1. barium uranate (space group R-3m): r2SCAN+rVV10 mean atomic volume 14.8 A^3/atom
2. Hg3PoF6 (space group P1): optB86b-vdW mean atomic volume 20.1 A^3/atom